First-principles data

- orthorhombic Sb(SeH)Se [Pnma]: r²SCAN+rVV10 mean Bader basin volume (Sb) 24.1 Å³, mean Bader basin volume (H) 7.2 Å³, mean Bader basin volume (Se) 30.2 Å³
- h-MnInO3 [P63cm]: r²SCAN+U energy above hull 0.0 meV/atom, density 6.25 g/cm³
- triclinic Cs2TlTiBr6 [P-1]: r²SCAN+U+rVV10 mean electron mass 3.50 m_e
- tetragonal Sr5Ga [P4/mmm]: r2SCAN calculated band gap 0.00 eV